DFT results

Within GGA-PBEsol, Ni replacing Cu at the coincident-site interface formed by Al-terminated θ-CuAl₂(001) and O-terminated α-quartz SiO₂(0001) (one solute per 1.08 nm² of interface, lattice-matched at 3:5 surface cells with a 15° twist, mismatch strain of 3.5% and -0.4% taken up by SiO₂) (remark: not checked against measurements; an idealized interface, with no sites tried inside the SiO2; the partner has distorted) is found to have a segregation energy from a substitutional site in bulk CuAl2 (negative if bound) (most stable site) of -0.26 eV. Within r²SCAN, Al substituting for Cu at the coincidence interface of Al-terminated θ-CuAl2(001) with N-terminated WC-type TaN(0001) (most compressed Cu site substituted, 1.08 nm² of interface per antisite atom, supercell of 3:15 surface unit cells, rotated 15°, strain on TaN 0.1% and -3.7%) (remark: not checked against measurements; an idealized interface, with no sites tried inside the TaN) is found to have a segregation energy from a substitutional site in bulk CuAl2 (negative if bound) of -0.14 eV. Within r²SCAN, Ag at a Cu site of the [001] Σ5 (310) symmetric tilt grain boundary in θ-CuAl₂ (solute concentration at the boundary of 1 atom/0.91 nm²) (remark: not checked against measurements) is found to have a segregation energy from a substitutional site in bulk CuAl2 (negative if bound) (most stable site) of -0.09 eV. Within r2SCAN+rVV10, Ti substituting for Al at the coincidence interface of Al-terminated θ-CuAl2(001) with two sheets of graphene (solute on the Al site of highest compression, interfacial coverage 1 atom / 1.08 nm², surface cells matched 3:20, rotation 15°, graphene strained 3.5% and -0.4%) (remark: not checked against measurements; an idealized interface, with no sites tried inside the graphene) is found to have a segregation energy from a substitutional site in bulk CuAl2 (negative if bound) of 0.24 eV.